Relaxed structures from a DFT study of interstitial Cl at the 1/2⟨111⟩ screw dislocation in Ta (Im-3m)

They can include metastable forms and reference structures, such as a clean host or a free molecule. Learned potentials proposed many of the starting structures, and made any amorphous part.

The defect in the dipole's cell (ClTa405), relaxed in PBEsol with the first 198 atoms held:
406
Lattice="20.1175 -20.9409 1.3583 20.1175 20.9409 -1.3583 0 0 8.5265" pbc="T T T"
Ta 15.443 8.143 -0.408
Ta 23.48 12.792 -0.355
Ta 19.458 5.823 -0.274
Ta 19.456 10.471 -0.34
Ta 19.476 1.164 -0.065
Ta 6.075 5.815 -0.018
Ta 15.485 -1.178 0.117
Ta 10.098 3.543 0.249
Ta 4.705 -1.177 0.336
Ta 10.095 8.146 0.263
Ta 11.452 -3.509 0.509
Ta 14.115 5.815 0.529
Ta 26.17 12.791 0.496
Ta 11.443 -8.153 0.598
Ta 18.118 8.146 0.607
Ta 22.138 10.472 0.596
Ta 8.746 1.156 0.714
Ta 4.737 3.485 0.741
Ta 22.138 15.115 0.682
Ta 18.129 3.491 0.756
Ta 7.401 -5.836 0.891
Ta 14.124 1.143 0.868
Ta 18.154 -1.172 1.024
Ta 8.749 5.826 1.104
Ta 18.168 -5.827 1.238
Ta 3.366 -3.504 1.169
Ta 7.351 -1.213 1.179
Ta 22.187 -12.796 1.279
Ta 18.167 -10.471 1.303
Ta 22.187 -8.145 1.292
Ta 14.141 -3.52 1.258
Ta 26.201 -10.47 1.424
Ta 14.135 -8.151 1.41
Ta 12.771 8.145 1.365
Ta 3.385 1.16 1.489
Ta 12.771 3.489 1.484
Ta 16.779 10.472 1.513
Ta 24.824 10.471 1.48
Ta 10.095 -5.832 1.634
Ta 10.096 -1.192 1.639
Ta 16.785 5.818 1.579
Ta 20.797 8.15 1.568
Ta 20.796 12.794 1.581
Ta 24.825 15.109 1.56
Ta 16.803 1.158 1.829
Ta 7.421 3.49 1.853
Ta 6.049 -3.521 2.023
Ta 16.823 -3.507 2.117
Ta 12.84 -1.213 2.105
Ta 20.849 -10.471 2.239
Ta 20.847 -5.822 2.173
Ta 11.442 5.825 2.249
Ta 24.862 -12.799 2.291
Ta 16.826 -8.151 2.261
Ta 12.789 -5.837 2.379
Ta 6.066 1.143 2.444
Ta 15.443 8.143 2.435
Ta 19.456 10.471 2.502
Ta 23.48 12.792 2.488
Ta 11.444 1.152 2.59
Ta 15.453 3.483 2.594
Ta 19.458 5.823 2.568
Ta 8.746 -8.153 2.663
Ta 8.739 -3.509 2.764
Ta 19.476 1.164 2.777
Ta 6.075 5.815 2.825
Ta 19.502 -3.498 3.03
Ta 15.485 -1.178 2.959
Ta 23.519 -15.124 3.134
Ta 10.098 3.543 3.091
Ta 10.095 8.146 3.105
Ta 23.526 -10.471 3.228
Ta 19.508 -8.149 3.173
Ta 15.482 -5.833 3.197
Ta 4.705 -1.177 3.178
Ta 26.17 12.791 3.339
Ta 27.534 -12.796 3.361
Ta 11.443 -8.153 3.44
Ta 11.452 -3.509 3.352
Ta 14.115 5.815 3.371
Ta 18.118 8.146 3.449
Ta 22.138 10.472 3.438
Ta 22.138 15.115 3.524
Ta 8.746 1.156 3.556
Ta 4.737 3.485 3.583
Ta 18.129 3.491 3.598
Ta 7.401 -5.836 3.733
Ta 14.124 1.143 3.71
Ta 18.154 -1.172 3.866
Ta 8.749 5.826 3.946
Ta 3.366 -3.504 4.011
Ta 7.351 -1.213 4.021
Ta 22.187 -12.796 4.121
Ta 18.167 -10.471 4.145
Ta 22.187 -8.145 4.134
Ta 18.168 -5.827 4.08
Ta 14.141 -3.52 4.1
Ta 12.771 8.145 4.207
Ta 26.201 -10.47 4.266
Ta 14.135 -8.151 4.252
Ta 3.385 1.16 4.331
Ta 12.771 3.489 4.326
Ta 24.824 10.471 4.322
Ta 16.785 5.818 4.422
Ta 20.797 8.15 4.41
Ta 16.779 10.472 4.355
Ta 20.796 12.794 4.423
Ta 24.825 15.109 4.402
Ta 10.095 -5.832 4.476
Ta 10.096 -1.192 4.481
Ta 16.803 1.158 4.671
Ta 7.421 3.49 4.695
Ta 6.049 -3.521 4.865
Ta 12.84 -1.213 4.947
Ta 20.846 -5.822 5.015
Ta 16.823 -3.507 4.959
Ta 24.862 -12.799 5.134
Ta 20.849 -10.471 5.081
Ta 16.826 -8.151 5.103
Ta 11.441 5.825 5.091
Ta 12.789 -5.837 5.221
Ta 6.066 1.143 5.286
Ta 15.443 8.143 5.277
Ta 19.456 10.471 5.344
Ta 23.48 12.792 5.33
Ta 11.444 1.152 5.432
Ta 15.453 3.483 5.436
Ta 19.458 5.823 5.41
Ta 8.746 -8.153 5.505
Ta 8.739 -3.509 5.606
Ta 19.476 1.164 5.619
Ta 6.075 5.815 5.667
Ta 15.485 -1.178 5.801
Ta 19.502 -3.498 5.872
Ta 10.098 3.543 5.934
Ta 10.094 8.146 5.947
Ta 23.519 -15.124 5.976
Ta 19.508 -8.149 6.015
Ta 15.482 -5.833 6.039
Ta 4.705 -1.177 6.02
Ta 23.526 -10.471 6.07
Ta 27.534 -12.796 6.204
Ta 11.452 -3.509 6.194
Ta 14.115 5.815 6.213
Ta 26.17 12.791 6.181
Ta 11.443 -8.153 6.282
Ta 18.118 8.146 6.291
Ta 22.138 10.472 6.28
Ta 8.746 1.156 6.398
Ta 4.736 3.485 6.425
Ta 18.129 3.491 6.441
Ta 22.138 15.115 6.365
Ta 7.401 -5.836 6.575
Ta 14.124 1.143 6.553
Ta 18.154 -1.172 6.708
Ta 8.749 5.826 6.788
Ta 18.168 -5.827 6.922
Ta 3.366 -3.504 6.854
Ta 14.141 -3.52 6.942
Ta 7.351 -1.213 6.863
Ta 22.187 -12.796 6.963
Ta 18.167 -10.471 6.987
Ta 22.187 -8.145 6.976
Ta 12.771 8.145 7.049
Ta 26.201 -10.47 7.108
Ta 14.135 -8.151 7.094
Ta 3.385 1.16 7.173
Ta 12.771 3.489 7.168
Ta 16.779 10.472 7.197
Ta 24.824 10.471 7.163
Ta 24.825 15.109 7.244
Ta 10.095 -5.832 7.318
Ta 10.096 -1.192 7.323
Ta 16.785 5.818 7.263
Ta 20.797 8.15 7.252
Ta 20.796 12.794 7.264
Ta 16.803 1.158 7.513
Ta 7.421 3.49 7.536
Ta 6.049 -3.521 7.707
Ta 16.823 -3.507 7.802
Ta 12.839 -1.213 7.789
Ta 20.849 -10.471 7.924
Ta 16.826 -8.151 7.946
Ta 20.847 -5.822 7.858
Ta 11.442 5.825 7.933
Ta 24.862 -12.799 7.976
Ta 12.789 -5.837 8.063
Ta 6.066 1.143 8.128
Ta 8.746 -8.153 8.347
Ta 11.444 1.152 8.274
Ta 15.453 3.483 8.277
Ta 8.739 -3.509 8.448
Ta 19.502 -3.498 8.715
Ta 23.519 -15.124 8.819
Ta 23.526 -10.471 8.913
Ta 19.508 -8.149 8.858
Ta 15.482 -5.833 8.882
Ta 27.534 -12.796 9.046
Ta 20.811 17.439 -1.106
Ta 11.43 10.46 -0.613
Ta 27.516 10.474 -0.521
Ta 23.476 8.156 -0.353
Ta 15.448 12.787 -0.417
Ta 19.466 15.115 -0.263
Ta 23.468 3.511 -0.195
Ta 34.32 3.578 -0.138
Ta 19.487 19.769 -0.026
Ta 23.497 -1.162 0.085
Ta 30.204 5.848 0.333
Ta 27.522 -3.501 0.39
Ta 36.938 -1.165 0.37
Ta 30.053 1.27 0.497
Ta 26.166 8.158 0.513
Ta 14.108 10.462 0.465
Ta 33.103 1.26 0.586
Ta 18.122 12.792 0.61
Ta 31.573 -1.466 0.715
Ta 26.136 3.536 0.689
Ta 22.13 5.832 0.672
Ta 31.546 -5.873 0.75
Ta 18.14 17.443 0.767
Ta 22.143 1.172 0.887
Ta 32.898 5.851 1.044
Ta 22.174 -3.493 1.146
Ta 35.596 -3.498 1.096
Ta 26.175 -1.163 1.062
Ta 18.178 -15.105 1.217
Ta 28.862 8.167 1.332
Ta 14.134 -12.778 1.415
Ta 26.185 -5.819 1.357
Ta 12.772 12.774 1.353
Ta 28.807 3.552 1.515
Ta 10.093 -10.463 1.641
Ta 30.209 -8.167 1.615
Ta 30.184 -3.591 1.61
Ta 35.656 1.195 1.563
Ta 24.803 5.847 1.571
Ta 16.796 15.118 1.576
Ta 20.797 3.499 1.717
Ta 20.81 17.439 1.738
Ta 24.802 1.18 1.816
Ta 20.835 -19.778 1.902
Ta 34.24 -5.841 1.87
Ta 20.826 -1.166 1.968
Ta 16.856 -17.422 2.084
Ta 20.853 -15.115 2.147
Ta 24.843 -3.489 2.149
Cl 31.533 0.395 2.143
Ta 31.558 3.556 2.081
Ta 31.557 8.166 2.106
Ta 28.836 -1.167 2.154
Ta 34.28 -1.176 2.187
Ta 11.43 10.463 2.23
Ta 16.829 -12.782 2.257
Ta 24.859 -8.144 2.304
Ta 2.038 -1.173 2.275
Ta 27.514 10.478 2.321
Ta 12.788 -10.465 2.438
Ta 38.293 1.173 2.446
Ta 27.498 5.859 2.41
Ta 15.446 12.793 2.424
Ta 28.872 -10.476 2.495
Ta 28.856 -5.841 2.463
Ta 23.474 8.159 2.49
Ta 23.461 3.516 2.647
Ta 19.465 15.115 2.58
Ta 27.415 1.215 2.68
Ta 34.306 3.566 2.706
Ta 32.899 -3.546 2.771
Ta 19.488 19.77 2.817
Ta 23.495 -1.162 2.927
Ta 19.519 -17.435 2.99
Ta 15.492 -15.089 3.188
Ta 19.512 -12.788 3.162
Ta 23.518 -5.818 3.16
Ta 27.514 -3.482 3.232
Ta 36.933 -1.171 3.21
Ta 30.213 5.863 3.169
Ta 15.481 -10.467 3.267
Ta 14.107 10.466 3.307
Ta 27.529 -8.151 3.366
Ta 26.163 8.164 3.355
Ta 26.119 3.535 3.53
Ta 22.129 5.833 3.515
Ta 18.12 12.795 3.452
Ta 31.555 -5.856 3.592
Ta 29.955 1.359 3.592
Ta 18.136 17.445 3.609
Ta 22.145 1.172 3.73
Ta 33.095 1.325 3.66
Ta 31.558 -1.311 3.808
Ta 22.182 -17.449 3.943
Ta 35.579 -3.496 3.932
Ta 26.166 -1.146 3.903
Ta 32.909 5.854 3.884
Ta 22.172 -3.492 3.989
Ta 18.182 -15.102 4.059
Ta 26.186 -5.816 4.2
Ta 28.863 8.169 4.172
Ta 12.771 12.781 4.194
Ta 14.133 -12.777 4.258
Ta 30.191 -3.578 4.446
Ta 35.692 1.204 4.411
Ta 28.763 3.618 4.378
Ta 24.803 5.846 4.412
Ta 16.792 15.12 4.416
Ta 10.092 -10.461 4.484
Ta 30.208 -8.159 4.457
Ta 20.797 3.499 4.56
Ta 20.809 17.44 4.58
Ta 20.84 -19.777 4.745
Ta 34.236 -5.836 4.706
Ta 24.799 1.185 4.66
Ta 20.826 -1.166 4.81
Ta 16.854 -17.412 4.926
Ta 31.54 3.53 4.94
Ta 31.559 8.165 4.947
Ta 20.852 -15.115 4.989
Ta 24.846 -3.485 4.989
Ta 28.868 -1.154 5.001
Ta 34.249 -1.14 5.029
Ta 16.827 -12.785 5.099
Ta 24.86 -8.142 5.146
Ta 2.036 -1.173 5.116
Ta 11.43 10.46 5.071
Ta 27.517 10.476 5.163
Ta 12.789 -10.463 5.281
Ta 28.873 -10.474 5.337
Ta 28.856 -5.837 5.306
Ta 38.299 1.172 5.294
Ta 27.492 5.871 5.262
Ta 23.474 8.157 5.332
Ta 15.449 12.787 5.266
Ta 19.465 15.117 5.421
Ta 27.455 1.212 5.533
Ta 23.463 3.515 5.491
Ta 32.898 -3.528 5.605
Ta 34.283 3.539 5.555
Ta 19.484 19.773 5.661
Ta 19.517 -17.436 5.832
Ta 23.498 -1.159 5.768
Ta 15.494 -15.088 6.03
Ta 19.512 -12.789 6.004
Ta 23.519 -5.818 6.003
Ta 30.213 5.853 6.02
Ta 15.481 -10.468 6.11
Ta 27.521 -3.486 6.074
Ta 36.926 -1.167 6.055
Ta 14.107 10.463 6.149
Ta 27.53 -8.149 6.207
Ta 26.162 8.164 6.199
Ta 30.123 1.23 6.295
Ta 18.122 12.794 6.295
Ta 31.549 -5.848 6.432
Ta 32.981 1.227 6.384
Ta 26.14 3.527 6.374
Ta 22.128 5.833 6.357
Ta 31.549 -1.243 6.541
Ta 18.14 17.445 6.452
Ta 22.145 1.172 6.572
Ta 26.174 -1.156 6.745
Ta 32.901 5.843 6.726
Ta 22.181 -17.448 6.785
Ta 22.175 -3.491 6.83
Ta 35.587 -3.493 6.771
Ta 18.18 -15.105 6.902
Ta 26.189 -5.817 7.043
Ta 28.862 8.162 7.018
Ta 12.771 12.773 7.037
Ta 14.135 -12.781 7.098
Ta 35.627 1.189 7.243
Ta 28.823 3.542 7.206
Ta 10.094 -10.463 7.327
Ta 30.208 -8.165 7.297
Ta 30.204 -3.551 7.283
Ta 24.809 5.842 7.256
Ta 16.799 15.117 7.262
Ta 20.799 3.499 7.401
Ta 34.247 -5.852 7.546
Ta 24.803 1.178 7.498
Ta 20.839 -19.778 7.587
Ta 20.828 -1.166 7.653
Ta 16.843 -17.424 7.769
Ta 20.854 -15.114 7.831
Ta 24.847 -3.489 7.835
Ta 28.858 -1.145 7.83
Ta 31.571 3.511 7.767
Ta 31.558 8.16 7.791
Ta 16.828 -12.783 7.941
Ta 34.247 -1.179 7.855
Ta 24.858 -8.145 7.988
Ta 2.038 -1.174 7.959
Ta 12.789 -10.466 8.122
Ta 28.858 -5.846 8.143
Ta 38.293 1.172 8.131
Ta 27.501 5.853 8.101
Ta 28.872 -10.475 8.179
Ta 32.935 -3.622 8.433
Ta 27.419 1.214 8.37
Ta 19.515 -17.437 8.674
Ta 19.512 -12.789 8.846
Ta 23.517 -5.82 8.844
Ta 15.493 -15.088 8.869
Ta 15.48 -10.469 8.952
Ta 27.531 -8.15 9.049
Ta 22.181 -17.449 9.627
